1. C4H3N3O4Zn [Pca2_1]: r2SCAN+rVV10 shortest C–H bond length 1.08 Å, shortest O–N bond length 1.23 Å, shortest C–O bond length 1.26 Å, shortest C–N bond length 1.34 Å, shortest Zn–O bond length 1.95 Å
2. Pd8La2Sb [Amm2]: r²SCAN mean net atomic charge of La from Bader analysis 1.68 e, mean net atomic charge of Pd from Bader analysis -0.45 e, mean net atomic charge of Sb from Bader analysis 0.21 e